perovskite BaZrS3 by DFT-r2SCAN → total magnetic moment per atom 0.00 μB/atom
ReAlB (Cmcm, #63) by r2SCAN+rVV10 → cell volume per atom 11.1 Å³/atom
MoPo2Se2 (P-6m2, #187) by r2SCAN+rVV10 → majority-minus-minority spin polarisation of the current 0.0 %, root-mean-square band velocity at E_F 11.47 10⁵ m/s, minimum plasma frequency over all directions 0.67 eV, ρλ product 15.4 10⁻¹⁶ Ω m², resistivity × electron MFP, best axis 10.3 10⁻¹⁶ Ω m², ρ × λ (worst-case axis) 570.6 10⁻¹⁶ Ω m²
YNiGa4 (Cmcm) by r2SCAN, from the Fermi surface → average Drude plasma frequency 4.79 eV
LuAlF6 (Pn-3, #201) by DFT-r2SCAN → ΔH_f -4.10 eV atom⁻¹
Ba6In4Pb (P4/mmm) by DFT-r2SCAN → cell volume per atom 42.2 Å³/atom
Na3AlP2 (Ibam), temperature: 300 by DFT-r2SCAN → highest principal lattice thermal conductivity (LTC) at room temperature from an r2SCAN phonon BTE calculation 1.99 W m-1 K-1, lowest principal lattice thermal conductivity at room temperature from the phonon Boltzmann equation with r2SCAN force constants 1.31 W m-1 K-1, max-to-min anisotropy ratio of the phonon thermal conductivity at room temperature from r²SCAN BTE calculations 1.52, isotope-pure κ_ph at room temperature, averaged over directions (BTE, r2SCAN) 1.57 W m-1 K-1, r2SCAN Boltzmann-equation mean phonon linewidth relative to frequency at room temperature 4.6 %, proportion of κ_L due to wave-like phonon tunnelling at room temperature (Boltzmann equation, r2SCAN) 21 %
Ba2YPaO6 (Fm-3m, #225) by DFT-HSE06 → computed minimum direct band gap 5.57 eV
Pb3As2 (R-3m, #166) by DFT-r2SCAN → ΔH_f -0.12 eV atom⁻¹
orthorhombic perovskite CaZrO3 by DFT-HSE06 → ΔH_f -3.42 eV atom⁻¹ [observed: formation enthalpy = -1766.9 kJ/mol (298 K)]
tetragonal spinel CuCr2O4 by DFT-HSE06 → computed minimum direct band gap 2.23 eV, mass density 5.45 g/cm³ [observed: density = 5.4 g/cm³ (tetragonal, 298 K)]
HfNiBi (P63mc, #186) by DFT-r2SCAN → ΔH_f -0.18 eV atom⁻¹
Y2Os3Be (R-3m, #166) by DFT-r2SCAN → spectral width of the hyperbolic region 0.00 eV, chroma 5, perceptual lightness L* 82, color coordinate a* 3, CIELAB yellow-blue coordinate b* 4, lowest plasma energy ħω_p over all polarisations 3.54 eV
MgSn(BO3)2 (R-3) by r2SCAN, of the electrons alone, at long wavelengths → optical anisotropy Δn 0.122, refractive index (RI) 1.782
KRuAs (P4/nmm, #129) by DFT-PBEsol → smallest principal value of the phonon-limited resistivity tensor at room temperature 23.22 μΩ-cm, maximum-to-minimum directional resistivity ratio 2.25, Ziman resistivity ρ_e-ph at T = 77 K 4.54 μΩ-cm, temperature coefficient of resistivity (TCR) due to electron-phonon scattering at room temperature 0.36 % per K, electron mean free time in the Drude model at room temperature 26.4 fs, plasma frequency (PBEsol) 2.55 eV
CaICl3 (P2/m) by DFT-HSE06 → computed minimum direct band gap 2.93 eV, computed band-gap energy (incl. SOC) 2.75 eV
PbI2 (Pnma, #62) by r2SCAN+rVV10 → static ε_r 30.4 [observed: PbI2 (P-3m1): static permittivity = 20.8 (at 0.5-1 MHz)]
YScRh5P2 (P4/mmm, #123) by DFT-r2SCAN → ΔH_f -1.10 eV atom⁻¹
CsHg2ScCl6 (I-4m2, #119) by r2SCAN+rVV10 → ΔH_f -1.60 eV atom⁻¹
SrGaSi (I41md, #109) by DFT-r2SCAN → ΔH_f -0.50 eV atom⁻¹
SrSbH (P21/m) by r2SCAN+rVV10 → density of states at the Fermi level 0.133 per eV per atom
CsAlMo2O8 (P-4, #81) by DFT-r2SCAN → mass density 2.76 g/cm³, E_coh per atom 5.51 eV atom⁻¹
Ca2NiFeO6 (R-3) by PBEsol, harmonic → minimum PBEsol ω_opt at Γ (< 0 if imaginary) 49 cm-1, highest zone-centre vibrational frequency in PBEsol neglecting LO–TO splitting 660 cm-1, lowest cell-doubling zone-boundary phonon frequency from PBEsol (imaginary frequencies given as negative) 68 cm-1, GGA-PBEsol frequency of the leading phonon instability (negative, 0 if absent) 0 cm-1, maximum lattice vibrational frequency at the PBEsol level 660 cm-1, centroid of the PBEsol phonon density of states 313 cm-1
γ-MoC by r2SCANh → total magnetic moment per atom 0.00 μB/atom